According to HSE06 on r2SCAN+rVV10 geometries, cubic rocksalt (B1) GaN with magnesium and tungsten substituting 25% and 8.33% of the cations, respectively (zero external stress, random alloy modelled by one Ga32Mg12W4N48 SQS) (remark: the same calculation in r2SCAN+rVV10 missed its lab check) has an energy difference from the wurtzite phase, E − E_wurtzite of 448.8 meV per formula unit.

At the RPBE level, a single Cr adatom at an A step (with a square microfacet) of Ru(0001) (remark: the same calculation in r2SCAN+rVV10 missed its lab check on barriers; functionals disagree on its spin) shows a diffusion barrier for hops on the terrace above the step of 0.208 eV, a migration barrier along the step bottom, by hopping of 0.520 eV, an activation energy for hopping down over the step edge, starting at the upper edge of 0.425 eV, an EES (hopping), descent saddle relative to terrace saddle of 0.399 eV, an Eex for descent of the step (from the upper edge) of 0.470 eV and an EES (exchange), descent saddle relative to terrace saddle of 0.444 eV.

At the ωB97X-D3(BJ) level, the transition state of the gas-phase insertion TaH3Cp2 + GeH2 → TaH2(GeH3)Cp2 (singlet-state reaction) shows a Ta-H distance (breaking bond) of 1.88 Å, a MBO(Ta–H) for the breaking bond of 0.50, a forming Ta–Ge bond length of 2.98 Å, a Mayer bond order of the forming Ta-Ge bond of 0.65, a forming Ge–H bond length of 1.72 Å and a Mayer bond order of the forming Ge-H bond of 0.45.

At the rev-vdW-DF2//r2SCAN+rVV10 level, the reaction O-V(NMe2)3* + H2O → O-V(NMe2)2(OH)* + HNMe2 (co-reactant's ligand exchange; following O-H* + V(NMe2)4 → O-V(NMe2)3* + HNMe2; the grafted V is bonded to one O of the surface) on hydroxylated α-cristobalite SiO2(101) with 4.9 single silanols per nm² (1.63 nm² supercell) (remark: r2SCAN+rVV10 missed its lab check on barriers; the reference surface isn't in its lowest form; the reference surface relaxed to a lower form) shows an activation energy with respect to the adsorbed reactant of 0.33 eV, a ΔETS with reactants at infinite separation as reference of -0.19 eV, an Ea,rev (from adsorbed products) of 0.56 eV and an energetic span of the reaction path, desorption included (largest rise from any state to a later one) of 0.63 eV.

At the r2SCAN-D4//ωB97X-D3(BJ) level, the gas-phase dissociative electron attachment e⁻ + BCpMe2 → BMe2⁻ + Cp (remark: not checked against measurements) shows an Eth (thermochemical, 0 K) of 3.52 eV.

According to CCSD(T)//ωB97X-D3(BJ), the SiF2(OAc) + F channel of gas-phase SiF3(OAc) dissociation (remark: not checked against measurements) has a BDE(0 K) of 7.06 eV.

According to r2SCAN-D4/SMD//B3LYP-D4, the reaction SiF3-OZr(OH)3 + H2O assisted by H3PO4 (aqueous Si–O cleavage, Zr silicate cluster model) (microsolvated by 3 extra waters, 1 mol/L etchant, associative route, not the most favorable path found) (remark: this method missed its lab check; the metal has fewer neighbors than in many solids, so may react far more easily than its film; the metal may hold too few waters; forms with a further bridge, which can be much lower, were left out) has a Gibbs energy of activation at 25 °C taken as the largest increase from the reactants or any preceding minimum of 44.9 kJ/mol.

At the r2SCAN molecular dynamics level, one impact of a neutral 50 eV Xe atom on (2×1)-reconstructed silicon (100) surface with one chlorine atom bonded to each dimer atom (normal incidence at 0 K, aimed 0.1 Å off the highest Si, the path missing an Cl 1.9 Å above the top by 0.75 Å and a top-level Si by 0.10 Å, z measured downward from the host's highest atom, negative above it) (remark: one trajectory, not a mean) shows a projectile kinetic energy Ek at time 55.3 fs of 19.20 eV, a projectile kinetic energy Ek at time 182.7 fs of 0.71 eV, a projectile kinetic energy Ek at time 365.7 fs of 3.02 eV, a projectile kinetic energy Ek at time 560.7 fs of 1.11 eV and a projectile kinetic energy Ek at time 812.7 fs of 1.47 eV.

At the B3LYP-D4/C-PCM level, the transition state in the aqueous cleavage of the Si-H bond of Si(SiH3)(OH)2-H (a cluster model of silicon) by acid hydrolysis with H3O⁺ (3 further explicit waters, etchant at 1 mol/L, direct path with no adduct; at this point: Si-O forms, Si-H breaks and 2 H transfers) shows an internuclear distance of the scissile Si–H bond to the leaving group of 1.710 Å, an imaginary frequency (absolute value) of 851 cm⁻¹, a forming Si–O bond distance of 1.883 Å and a ∠(forming bond, bond to LG) of 177 °.

At the LC-ωPBE-D3(BJ)/SMD//B3LYP-D4 level, the aqueous SiF3-N(CH3)2 + HF reaction (Si–N cleavage, SiCN cluster model) (with 3 extra explicit water molecules and 1 M etchant, via an associative route) (remark: this method missed its lab check; no saddle was found, so a constrained structure stands in for it) shows a ΔG(isolated reactants → Si–N cleavage TS4) at 25 °C of -16.4 kJ/mol.

At the ωB97M-V/SMD//B3LYP-D4 level, the aqueous Al(OH)2(H2O)-NH2 + HCl reaction (Al–N cleavage, AlN cluster model) (route starting with metal binding of the new group, in 1 M pre-associated etchant with 3 extra explicit solvent waters) (remark: this method missed its lab check; includes the metal's uptake of water; the metal may hold too few waters) shows a ΔG(separated reactants → reactant complex) at 25 °C of -23.3 kJ/mol, a Gibbs energy of activation for TS1 measured from the separated reactants (Al-Cl formation and H transfer, 25 °C) of 1.5 kJ/mol, a ΔG(separated reactants → intermediate) at 25 °C, with the bond still intact and a new ligand other than water on the metal of -13.6 kJ/mol, a Gibbs free energy change ΔG on going from the separated reactants to the second TS (Al–N scission) at 25 °C of 20.2 kJ/mol and a Gibbs free energy of the product complex relative to the separated reactants at 25 °C of -31.2 kJ/mol.

At the r2SCAN level, an O atom (bonded to 3 Ga; 3.55 Å from the defect) at interstitial H (charge -1; as H on metal; nearest metals Ga at 1.6 Å, Ga at 2.3 Å, Ga at 2.6 Å, Ga at 3.0 Å and Ga at 3.2 Å) in amorphous gallium zinc oxide with an atomic Ga:Zn ratio of 5:1 (remark: not checked against measurements; a learned potential made the glass; usually not the lowest form at this charge; without the cell's charged background, about 0.2 eV higher per unit of positive charge; with the core hole its sign may differ) shows an O 1s BE shift (initial state only) vs. mean O BE of the defect-free film of 0.33 eV and an initial-state chemical shift of the O 1s XPS binding energy from the same atom's defect-free value of -0.18 eV.

According to HSE06 on r2SCAN geometries, a Ga atom (bonded to 5 O; 2.92 Å from the defect) at interstitial H (charge -1; as H on metal; nearest metals In at 1.8 Å, Ga at 2.9 Å, Ga at 3.0 Å, Ga at 3.2 Å and Ga at 3.3 Å) in amorphous indium gallium oxide with an atomic In:Ga ratio of 1:1 (remark: such values missed their lab check; a learned potential made the glass; usually not the lowest form at this charge) has a C_Q (e²qQ/h) of ⁷¹Ga of 17.8 MHz.

At the r2SCAN level, Al3Sc (L12, Cu3Au structure type), Σ5 (310)[001] symmetric tilt GB, Mg on Al site (solute swapped for an Al atom 2.2 Å from the plane of the boundary, one per 1.06 nm² of boundary area) (remark: not checked against measurements) shows an E_seg vs. substitutional solute in bulk Al3Sc (E_seg < 0: segregation favored) of -0.06 eV.

At the r2SCAN level, an ordered alloy with Sn substituting for 1 of 16 Ge atoms in Ge in Fd-3m, cubic (electrically neutral R3m cell of Ge15Sn, tensile test along [111], fully relaxed apart from the imposed strain) shows a volumetric strain at a tensile strain of 15% of 12.0 %, a volumetric strain at a tensile strain of 17.5% of 14.0 % and a volumetric strain at a tensile strain of 20% of 16.0 %.

At the HSE06 level, a nearest-neighbor Ga_Al–C_O pair in corundum (Al2O3) (charge -1, spin 1/2, about C1 symmetry, nucleus: Al with 5 O at 1.85 to 2.10 Å and 1 C at 1.98 Å, 1.98 Å from the atom with the most spin) shows a ²⁷Al CQ of -11.1 MHz, a nuclear quadrupole coupling asymmetry η of 0.05, a net unpaired spin inside the atomic Voronoi polyhedron of 0.027 electrons, a Ns↑ − Ns↓ in the atom's PAW sphere of 0.005 electrons, a p-orbital spin population in the atom's PAW sphere of 0.008 electrons and a Nd↑ − Nd↓ in the atom's PAW sphere of 0.006 electrons.